[r²SCAN+rVV10] Si-substituted Pca2₁ Hf0.5Zr0.5O2, 6.25% of cation sites, polar-phase (111) in-plane lattice, ε_∥ = -2%, this phase in its lowest-energy epitaxial orientation, single quasirandom Hf15Zr15Si2O64 supercell (remark: not checked against measurements): theoretical VBM–CBM gap (counting any defect levels) = 4.58 eV
[LDA] RP-type layered perovskite Ca3Ti2O7, (001) film at 0% biaxial strain, space group Cmc21 (remark: not checked against measurements): theoretical VBM–CBM gap = 2.52 eV